formula, case, theory, remark, result
reactant complex for gas-phase oxidative addition of SiH2Cl2 to Co(CO)3 to give CoH(SiHCl2)(CO)3, calculated as a doublet, PW6B95-D3(BJ)//ωB97X-D3(BJ), not checked against measurements, enthalpy relative to the separated reactants at 298 K -31.8 kJ/mol
substitutional Ru on Co sites at the Σ11 (113)[1-10] STGB in fluorite CoSi2, GB solute coverage = 1.07 atoms nm⁻², PBEsol + Landauer transport, the same calculation in r2SCAN missed its lab check on pure metals' clean boundaries; may not be converged, additional specific resistance due to the solute -0.19 fΩ m²; Sharvin-corrected specific resistance 1.68 fΩ m²; average reflection probability R 57.7 %; G/A (Landauer) 0.3433 ×10¹⁵ S/m²